First-principles data

With HSE06 on r2SCAN geometries, we obtain for an O atom (bonded to 3 Ga; 2.75 Å from the defect) at an O vacancy holding one H (charge +1; as H on metal; the missing O was bonded to 1 In and 2 Ga; nearest metals Ga at 2.0 Å, In at 2.1 Å, Ga at 3.0 Å, Ga at 3.1 Å and Ga at 3.6 Å) in amorphous In-Ga oxide (In:Ga = 1:5) (remark: such values missed their lab check; a learned potential made the glass) a ¹⁷O NMR quadrupolar coupling parameter C_Q of 4.67 MHz. Calculations on an O atom (bonded to 1 In and 3 Zn; 3.74 Å from the defect) at an O vacancy (charge +2; the missing O was bonded to 1 In and 3 Zn; nearest metals Zn at 1.8 Å, Zn at 2.0 Å, In at 2.7 Å, Zn at 2.7 Å and In at 3.3 Å) in a-In-Zn-O (cation ratio In:Zn = 2:1) with LAK on r2SCAN geometries (remark: such values missed their lab check; a learned potential made the glass) yield a ¹⁷O NMR quadrupolar coupling parameter C_Q of -2.49 MHz. Calculations on an O atom (neighbours Ga at 1.82 Å (which has 4 O), Ga at 1.93 Å (5 O), In at 2.19 Å (5 O), Zn at 2.31 Å (5 O); 2.58 Å from the defect) at an O vacancy (charge +2; the missing O was bonded to 2 In, 1 Ga and 1 Zn; nearest metals In at 2.3 Å, Zn at 2.3 Å, In at 2.9 Å, Ga at 2.9 Å and Ga at 3.4 Å) in amorphous In-Ga-Zn-O (In:Ga:Zn = 2:3:1) with r2SCAN (remark: such values missed their lab check; a learned potential made the glass) yield a ¹⁷O NMR quadrupolar coupling parameter C_Q of -3.08 MHz and an asymmetry ηQ of the quadrupole coupling tensor of 0.69. Calculations on an O atom (bonded to 2 Ga and 2 Zn; 3.77 Å from the defect) at interstitial H (charge +1; as a hydroxyl; nearest metals Ga at 2.3 Å, Ga at 2.6 Å, Ga at 2.7 Å, Ga at 3.1 Å and Ga at 3.3 Å) in a-Ga-Zn-O (cation ratio Ga:Zn = 2:1) with LAK on r2SCAN geometries (remark: such values missed their lab check; a learned potential made the glass; includes a lasting rearrangement of the glass) yield a ¹⁷O NMR quadrupolar coupling parameter C_Q of 3.46 MHz. With r2SCAN, we obtain for an O atom (bonded to 1 Ga and 2 Zn; 2.66 Å from the defect) at an O vacancy holding one H (charge -1; as H on metal; the missing O was bonded to 2 Ga and 1 Zn; nearest metals Ga at 1.5 Å, Ga at 1.5 Å, Zn at 2.1 Å, Zn at 3.5 Å and Zn at 3.6 Å) in amorphous In-Ga-Zn-O (In:Ga:Zn = 1:4:1) (remark: such values missed their lab check; a learned potential made the glass; metals trap two of the electrons, and in HSE06 such forms are almost never as stable as charge +1) a ¹⁷O NMR quadrupolar coupling parameter C_Q of 3.04 MHz and an asymmetry ηQ of the quadrupole coupling tensor of 0.79. Calculations on an O atom (bonded to 3 In and 1 Ga at 1.96 to 2.28 Å) in a-In-Ga-O (cation ratio In:Ga = 2:1) (no defects, quench #4) with r2SCAN with semicore states (remark: such values missed their lab check; a learned potential made the glass) yield a ¹⁷O NMR quadrupolar coupling parameter C_Q of -2.16 MHz. With LAK on r2SCAN geometries, we obtain for an O atom (bonded to 1 In and 2 Ga; 3.41 Å from the defect) at interstitial H (charge +1; as a hydroxyl; nearest metals In at 2.5 Å, Ga at 2.7 Å, In at 2.7 Å, In at 2.8 Å and Ga at 2.9 Å) in amorphous In-Ga oxide (In:Ga = 1:1) (remark: such values missed their lab check; a learned potential made the glass) a ¹⁷O NMR quadrupolar coupling parameter C_Q of 5.45 MHz. Calculations on an O atom (bonded to 1 Ga and 3 Zn; 2.92 Å from the defect) at an O vacancy (charge +2; the missing O was bonded to 3 In and 1 Zn; nearest metals Zn at 2.0 Å, In at 2.2 Å, In at 2.6 Å, Zn at 2.8 Å and In at 3.2 Å) in amorphous In-Ga-Zn-O (In:Ga:Zn = 2:1:2) with LAK on r2SCAN geometries (remark: such values missed their lab check; a learned potential made the glass) yield a ¹⁷O NMR quadrupolar coupling parameter C_Q of 2.10 MHz.